DFT results

According to TASK on r2SCAN geometries, BP (F-43m) with 3.12% of the B atoms replaced by Ge (1.3×10²¹ cm⁻³) (periodic array of neutral dopants, at the undoped r2SCAN lattice, no spin-orbit coupling) (remark: the same calculation in HSE06 missed its lab check) has a Fermi level position above the VBM of 1.667 eV, a conduction-electron optical mass m$_{opt}$ of 0.383 m_e and a Drude plasma frequency of 2.20 eV.